Within evGW0@r²SCAN, triclinic C16H48Ge4Tl2P2 (space group P-1) is found to have a theoretical band gap of 5.5 eV. Within PET-MAD-S 1.6 (machine-learned potential), Ti3Nb2V2N7 (space group R3m) (+0.75% biaxial strain in the (0001) plane) is found to have a volume of 10 Å³/atom.